DFT results

silicon dangling bond with back bonds to two oxygen atoms and one silicon atom near the interface of SiO₂ with Si₀.₇₅Ge₀.₂₅(110) strained to match the silicon lattice, 1.4 Å into the amorphous SiO2 from interface 1, total charge 0, reaction: Si-H + H2O → Si-OH + H2 by RPBE (remark: one path at one site in one model; the products have a lower arrangement; not checked against measurements) => final-state energy relative to the isolated neutral passivated site and gas-phase H₂O 0.42 eV
threefold-coordinated Si atom (C_3≡Si•) near the interface of SiO₂ on polar 4H-SiC faces, 0.8 Å into the 4H-SiC from interface 1, the Si face, (0001), of 4H-SiC against SiO2, total charge 0, reaction: Si-Cl + H2O → Si-OH + HCl by r2SCAN+rVV10 (remark: one path at one site in one model; an end point may not be fully relaxed; the path dips below its end; not checked against measurements) => final-state energy relative to the isolated neutral passivated site and gas-phase H₂O -0.54 eV
threefold-coordinated Si atom bonded to two Ge and one O close to the interface between a HfO₂/SiO₂ bilayer and Si₀.₇₅Ge₀.₂₅(001) epitaxially strained to Si, 0.4 Å into the Si0.75Ge0.25 from interface 4, the lower (001) face of Si0.75Ge0.25 against SiO2, total charge 0, reaction: Si-H + H2O → Si-OH + H2 by DFT (r2SCAN) (remark: one path at one site in one model; the products have a lower arrangement; not checked against measurements) => final-state energy relative to the isolated neutral passivated site and gas-phase H₂O -0.38 eV
As_2O≡Ga• centre near the interface of Al₂O₃ on cation-terminated In₀.₅Ga₀.₅As(001), 0.5 Å into the In0.5Ga0.5As from interface 2, the lower cation-terminated (001) face of In0.5Ga0.5As against Al2O3, total charge 0, reaction: Ga-H + H2O → Ga-OH + H2 by r2SCAN+rVV10 (remark: one path at one site in one model; an end point may not be fully relaxed; the path dips below its end; the products have a lower arrangement; not checked against measurements) => final-state energy relative to the isolated neutral passivated site and gas-phase H₂O -0.42 eV
near-interface Si dangling bond with three Si neighbours in HfO₂/SiO₂/Si(001), 0.6 Å into the Si from interface 4, the lower (001) face of Si against SiO2, total charge 0, reaction: Si-H + H2O → Si-OH + H2 by hybrid DFT (HSE06) (remark: one path at one site in one model; an end point may not be fully relaxed; the products have a lower arrangement; not checked against measurements) => final-state energy relative to the isolated neutral passivated site and gas-phase H₂O 0.37 eV
Si dangling-bond defect of the N_2O≡Si type near the interface of Si₄O₅N₂ on Si(001), 4.1 Å into the amorphous Si4O5N2 from interface 1, total charge 0, reaction: Si-F + H2O → Si-OH + HF by DFT (r2SCAN) (remark: one path at one site in one model; an end point may not be fully relaxed; the path dips below its end; the products have a lower arrangement; not checked against measurements) => final-state energy relative to the isolated neutral passivated site and gas-phase H₂O 0.60 eV
near-interface Si dangling bond with three O neighbours in SiO₂/Si(001) (model 2), 2.6 Å into the amorphous SiO2 from interface 1, total charge 0, reaction: Si-H + H2O → Si-OH + H2 by hybrid DFT (HSE06) (remark: one path at one site in one model; the products have a lower arrangement; not checked against measurements) => final-state energy relative to the isolated neutral passivated site and gas-phase H₂O -0.78 eV